crystal	space group	method	result
TlTaOI4	C2/m, no. 12	HSE06 hybrid DFT	calculated least direct gap 1.59 eV
CaI2·H2O	Imm2	HSE06 hybrid DFT	calculated least direct gap 4.28 eV
Na2BaO(O2)	P63mc, no. 186	HSE06 hybrid DFT	calculated least direct gap 4.20 eV
Li2Si3B2O10	P3121, no. 152	PBE0	calculated least direct gap 8.34 eV; density 2.60 g/cm³